First-principles data

Q: What does ωB97M-V/SMD//B3LYP-D4 with no outer waters give for the aqueous conversion of [Hf(C6H4O2)(OH)4]²⁻ (octahedral, singlet, ligand bound by 2 phenolic O) to [Hf(C6H4O2)(OH)4(H2O)]²⁻ (pentagonal bipyramidal, singlet, ligand bound by 2 phenolic O) (balanced by liquid water; ligand, in any protonation state: catecholate) (remark: not checked against measurements)?
A: The ΔG° at 25 °C is 29.7 kJ/mol.

Q: What does LC-ωPBE-D3(BJ)/SMD//B3LYP-D4 with no outer waters give for the aqueous conversion of [Co(HO2)2(H2O)3] (trigonal bipyramidal, quartet, ligand bound by 2 O, protonated at O ×2) to [Co(HO2)2(H2O)2] (tetrahedral, quartet, ligand bound by 2 O, protonated at O ×2) (balanced by liquid water; ligand, in any protonation state: peroxide) (remark: not checked against measurements)?
A: The ΔG° at 25 °C is 6.9 kJ/mol.